Simulation summary

When an unsupported (011) nanosheet comprising 8 cationic layers of orthorhombic Pca21-HfO2 (clean slab at -3% equibiaxial strain, polar axis along [001]) is calculated with r²SCAN+rVV10 (remark: not checked against measurements; it may have no barrier to the lower form; only metastable), the eff. coordination no., cation layer 7 from the positive-polarization side is 6.4 and the eff. coordination no., cation layer 8 from the positive-polarization side is 5.3. When an unsupported (011) nanosheet comprising 8 cationic layers of orthorhombic Pca21-ZrO2 (P_s along c, 2 × (OH⁻ on the + face, H⁺ on the − face) adsorbed per cell of area 38 Å²) is calculated with r²SCAN+rVV10 (remark: not checked against measurements), the eff. coordination no., cation layer 7 from the positive-polarization side is 6.4 and the eff. coordination no., cation layer 8 from the positive-polarization side is 4.9. We ran r²SCAN+rVV10 on an unsupported (110) nanosheet comprising 8 cationic layers of m-Hf0.5Zr0.5O2 (P21/c) (interleaved Hf and Zr planes, top and bottom surfaces each with 5 H2O adsorbed per 38 Å² cell) (remark: not checked against measurements; some molecules are loosely bound and turn easily; sensitive to the arrangement of H) and found that its eff. coordination no., cation layer 7 from the higher-vacuum-level side is 6.8 and its eff. coordination no., cation layer 8 from the higher-vacuum-level side is 6.6.